Within r2SCAN+rVV10, 4-hydroxypent-3-en-2-one (acetylacetone enol) adsorbed on the bare GaP (110) facet (associative (non-dissociative) adsorption at 0.80 nm⁻²) is found to have a shortest bond from adsorbate O to surface Ga of 2.03 Å, a largest change in O-H bond length on adsorption of -0.037 Å, a largest change in C-O bond length on adsorption of 0.024 Å and a largest change in C-C bond length on adsorption of -0.017 Å.